- triclinic NiP3O9 [P-1, #2]: r2SCAN+U largest local spin moment inside an integration sphere 1.81 Bohr magnetons
- monoclinic RbNpVO6 [C2, #5]: r2SCAN+U depth of the opposite-spin VBM below the overall VBM 0.29 eV, opposite-spin conduction band edge above the CBM 0.45 eV
- tetragonal Sr2InGa7 [P-4m2, #115]: r2SCAN meta-GGA In quadrupolar coupling constant CQ (absolute value) 183 MHz, highest In NQR frequency 30.5 MHz
- triclinic Zr4Ni2H9 [P-1, #2]: r2SCAN meta-GGA Zr 4d PDOS at EF (states/eV/Zr atom) 0.69, Ni 3d PDOS at EF (states/eV/Ni atom) 0.67, H 1s PDOS at EF (states/eV/H atom) 0.013
- orthorhombic EuICl [Pnma, #62], 151Eu Mössbauer effect: r2SCAN+rVV10 Eu Mössbauer isomer shift with respect to EuF3 -14.5 mm/s, Mössbauer quadrupole coupling of europium 3.50 mm/s, Vzz at the Eu nucleus 2.79 ×10²¹ V/m², ηQ(Eu) 0.11
- tetragonal Ta2W [I4/mmm, #139]: r2SCAN meta-GGA mean imaginary part of the interband dielectric function from 800 to 2500 nm 26
- orthorhombic ScCrO2Cl2 [Pmm2, #25]: r2SCAN+U+rVV10 formation energy -2.6 eV per atom
- hexagonal Sc3RhAl3Sn2 [P-62m, #189]: r2SCAN meta-GGA 450 nm reflectance 48 %, 550 nm reflectance 47 %, 633 nm reflectance 50 %, 650 nm reflectance 52 %
- TaV5S2 [Immm]: r2SCAN meta-GGA logarithmic derivative of the magnetic moment with respect to volume 30.9, bulk modulus under hydrostatic loading 155 GPa
- Ca2LuNbO6 [P21/c]: HSE06 hybrid DFT calculated lowest direct bandgap 5.01 eV, bandgap calculated with spin–orbit coupling (SOC) 4.98 eV, calculated minimum direct band gap with spin-orbit coupling 4.98 eV
- GeTe [R-3m]: r2SCAN+rVV10 ε″ (interband, 0.5 eV) 2.6, ε″ (interband, 0.75 eV) 8.9, ε″ (interband, 1 eV) 12, ε″ (interband, 1.25 eV) 13, ε″ (interband, 1.5 eV) 16, ε″ (interband, 2 eV) 15
- monoclinic Rb2VI4Br2 [C2/m, #12]: r2SCAN+U+rVV10 shifted to the HSE06 gap static refractive index n(0) 2.47, clamped-ion dielectric permittivity ε(∞) 6.09, real part of the complex refractive index at 589 nm 1.73, double refraction at long wavelengths 0.445, optical birefringence at 589 nm 0.771, E_onset (direct absorption, α = 1/μm) 1.09 eV